First-principles data

With rev-vdW-DF2, we obtain for bilayer WSi2N4 in the parallel AbBcBbA BcCaCcB configuration (registry given bottom first, anions in caps, applied Ez = D/ε0 with z pointing up, frozen ions) (remark: not checked against measurements) an out-of-plane electronic polarizability per unit area divided by ε_0 (slope of potential step vs. field) of 15.60 angstrom.

With LAK ΔSCF on r2SCAN geometries, we obtain for a random atom in amorphous In2O3 (defect-free) (remark: not checked against measurements; a learned potential made the glass) a maximum ΔEB(O 1s) over 32 sites, referenced to the mean for O in the defect-free film of 0.78 eV, a dispersion (1 s.d.) of oxygen 1s core-level shifts among 32 sites of 0.34 eV, a mean O 1s binding energy of the 13 sites bound to 3 In minus that of all O atoms in the defect-free film of -0.26 eV and a mean O 1s binding energy of the 19 sites bound to 4 In minus that of all O atoms in the defect-free film of 0.21 eV.

With CCSD(T)//ωB97X-D3(BJ), we obtain for gaseous GeH(OMe)2 (name: hydridodimethoxogermanium) (remark: not checked against measurements) an IP_vert of 8.09 eV, an adiabatic ionisation energy of 6.96 eV, an electron affinity at the fixed neutral geometry of 1.24 eV, an adiabatic EA of 2.14 eV and an anion vertical detachment energy of 2.82 eV.

Calculations on the point defect Cd(Si) in c-Si with HSE yield a FWHM at 300 K of the luminescence from electron capture by a centre of charge 0 of 0.23 eV.

With r²SCAN, we obtain for interstitial H in amorphous In-Ga-Zn oxide (In:Ga:Zn = 2:2:1) (charge -1, with H bonded to In at 1.75 Å, and 2.75 Å from the nearest O) (remark: a learned potential made the glass; this method's wavenumbers just missed their lab check) a highest-frequency H vibrational mode (harmonic) of 1660 cm^-1 and a net atomic charge of H from Bader analysis of -0.38 e.

With ωB97M-V//ωB97X-D3(BJ), we obtain for the gas-phase dissociative electron attachment e⁻ + CFCl2 → CFCl⁻ + Cl (remark: not checked against measurements) a 0 K thermochemical threshold energy of 1.49 eV.

With HSE06 on r2SCAN+rVV10 geometries, we obtain for wurtzite GaN with Sc on 41.7% of the cation sites ((0001) film at +1% biaxial strain, one quasi-random Ga28Sc20N48 cell, lowest unconstrained path found for polarization reversal in 48 formula units) (remark: not checked against measurements) a polarisation switching barrier of 65.8 meV per formula unit.

With r2SCAN+rVV10, we obtain for wurtzite GaN co-doped with Li (2.08% of cation sites) and Zr (4.17% of cation sites) (0 GPa, Ga45Zr2LiN48 quasirandom supercell, single configuration) an effective coordination number (ECN) of Ga of 4.0, a d_mean(Ga), bond length of 1.946 angstrom, an effective coordination number (ECN) of Zr of 4.0, a d_mean(Zr), bond length of 2.055 angstrom, an effective coordination number (ECN) of Li of 4.0 and a d_mean(Li), bond length of 2.027 angstrom.

Calculations on an O atom (bonded to 2 In and 2 Zn at 1.93 to 2.39 Å) in amorphous In-Zn-O with In:Zn = 2:1 (melt-quench model no. 1, without defects) with HSE06 on r2SCAN geometries (remark: such values missed their lab check; a learned potential made the glass) yield a C_Q (e²qQ/h) of ¹⁷O of 1.27 MHz.

With B2GP-PLYP-D3(BJ)//ωB97X-D3(BJ), we obtain for the gas-phase dissociation SiO(OH) → Si(OH) + O (remark: not checked against measurements) a D_0 of 5.69 eV.

Calculations on interstitial O in amorphous In-Ga-Zn oxide (In:Ga:Zn = 4:1:1) (at a site where it rests at charge 0 as a peroxide ion, with O bonded to In at 2.32 Å, In at 2.35 Å, Zn at 2.49 Å, and O bonded to In at 2.24 Å, In at 2.27 Å, In at 2.62 Å, Fermi level at the conduction band minimum, against ½O2) with DD-PBE0 (remark: a learned potential made the glass; not checked against measurements, and a related check on crystals missed; a single hole may be bound too weakly; one site in one model; includes a lasting rearrangement of the glass) yield a formation energy in charge state -1 of 0.06 eV.

Calculations on pseudomorphic Ti on Al(110) with GGA-PBEsol (remark: the same calculation in r2SCAN+rVV10 missed its lab check on wetting) yield a film growth energy per atom for ML 1 with unstrained bulk metal as the reference (negative sign = wetting) of 0.38 eV, an energy cost per atom of growing monolayer 2 from strain-free bulk metal of -0.15 eV, an energy cost per atom of growing monolayer 3 from strain-free bulk metal of 0.04 eV, a change in surface energy on adding the first monolayer, relative to the bulk metal of 0.54 J/m², an Eb per atom at 1 ML vs. free atoms (positive = bound) of 5.44 eV and a burial energy per atom of the first monolayer, below the substrate's top layer of -1.09 eV.

With r2SCAN on r2SCAN+rVV10 geometries, we obtain for a substrate-free Hf0.5Zr0.5O2 film 6 cation layers thick, cut parallel to the (100) plane of the antipolar Pbca crystal (indexed with a = 10.0 Å, b = 5.2 Å, c = 5.1 Å, Hf and Zr on alternating planes, each surface with 2 NH in place of O per 27 Å²) (remark: not checked against measurements; sensitive to the arrangement of H) a vacuum-level difference ΔE_vac between the two sides (absolute value) of 0.00 eV.

With transition-state theory on r2SCAN+rVV10, we obtain for the reaction Si-N + H2S → Si-SH + H-N of one molecule with one Si-N bond in Si3N4 (amorphous) (one scissile bond of 1.82 Å selected for a low-lying transition state, with 4 N around the target Si and 3 Si around the leaving N, whose other bonds are at 90° and 134° to it) (remark: not checked against measurements; a learned potential made the glass; other bonds change too; the highest of 2 saddles; the molecule is no longer intact at the start; no tunnelling or back reaction) a log10 of the pre-exponential factor in s⁻¹ at 25 °C, including the zero-point contribution of 14.1, a log10 of the rate constant in s⁻¹ from the pre-reaction complex at 400 °C of 10.5, a log10 of the pre-exponential factor in s⁻¹ at 400 °C, including the zero-point contribution of 13.6, a log10 of the rate constant in s⁻¹ from the pre-reaction complex at 900 °C of 11.7 and a log10 of the pre-exponential factor in s⁻¹ at 900 °C, including the zero-point contribution of 13.5.

With optB86b-vdW on r2SCAN geometries, we obtain for the point defect Zn(C) in TaC (space group Fm-3m, #225) (remark: not checked against measurements) a Zn impurity formation energy, referenced to bulk Zn and diamond of 4.09 eV.

Calculations on the reaction Ru(cod)(CO)3(g) + 2 CH3CH2OH(g) → Ru(s) + 2 CH3CHO(g) + 4 C2H4(g) + 3 CO(g) (cod: 1,5-cyclooctadiene) with RPBE//rev-vdW-DF2 (remark: this method missed its lab check, putting depositions too far uphill) yield a reaction energy from total electronic energies of 3.96 eV, a Gibbs reaction energy at 200 °C, all gases at 1 bar each of -1.40 eV, a Gibbs reaction energy at 300 °C, all gases at 1 bar each of -2.39 eV and a Gibbs reaction energy at 400 °C, all gases at 1 bar each of -3.36 eV.